First-principles data

Compound	Space group	Case	Functional	Remark	Result
CdMgO₂	I-42d	-	DFT (PBEsol)	without LO-TO splitting	highest-frequency Γ mode without LO–TO splitting 546 cm-1
AlNb₂Sc	P4/mmm	-	r2SCAN meta-GGA	doubtful: the average over energy may be far from the value at the Fermi level itself, and can even change the other way	D(E) averaged from about 0.2 eV below to about 0.2 eV above EF 0.672 states/eV per atom
Na₃PTe₄	I-43m	-	r2SCAN meta-GGA	-	volume per atom 30.6 Å³/atom
Bi₃Ga₃Cd₃SeS₂	Cm	-	HSE06 hybrid DFT	-	volume per atom 29.3 Å³/atom
Mn₂N (dimanganese nitride)	P6₃/mmc	P = 2 GPa	r2SCAN meta-GGA	without LO-TO splitting	highest-frequency Γ mode without LO–TO splitting 587 cm-1
AgPt₄Pd₄	I4/mmm	-	HSE12s	-	calculated electronic band gap 0.00 eV
B₂NP	R3m	+0.75% equibiaxial strain in (0001)	r2SCAN meta-GGA	without LO-TO splitting	highest-frequency Γ mode without LO–TO splitting 1093 cm-1
ZnAgAu₂	Fm-3m	P = 16 GPa	HISS	without LO-TO splitting	highest-frequency Γ mode without LO–TO splitting 193 cm-1
PbHf₂Ca₃O₉	P-3m1	-	DFT (PBEsol)	without LO-TO splitting	highest-frequency Γ mode without LO–TO splitting 834 cm-1
Al₃GaP₂As₂	Pmm2	P = 4.5 GPa	r2SCAN meta-GGA	-	volume per atom 20.6 Å³/atom
AlCuCoTi	Pmmm	-	PBEsol+DMFT	-	largest long-lived d-shell local moment in the paramagnetic state 0.222 Bohr magnetons; maximum equal-time d-shell moment 1.636 Bohr magnetons; quasi-particle mass in units of the bare band mass 1.270
Pd₅Hf	Cmmm	-	SCAN+rVV10	-	D(E) averaged from about 0.2 eV below to about 0.2 eV above EF 0.414 states/eV per atom
LiNaSO4	I-4	-	r2SCAN meta-GGA	-	calculated electronic band gap 6.31 eV
AgGa2PTe2	I-4m2	-	PBE0+SOC	-	calculated electronic band gap 1.40 eV
Al₃BAs₄	Amm2	-	r2SCAN meta-GGA	-	calculated density 3.951 g/cm³; mean distance to the closest neighbouring atom 2.281 angstrom; unit-cell edge length a 3.856 angstrom; cell parameter along the b axis 7.747 angstrom; unit-cell parameter c 11.02 angstrom; nearest-neighbor distance averaged over As atoms 2.241 angstrom
Li₂RbCsBrCl₃	Cm	-	WC	doubtful: it includes the strain energy of another functional's geometry	mixing energy relative to CsRbLi₂Br₄ and CsRbLi₂Cl₄ in the Amm2 structure 7.798 meV per atom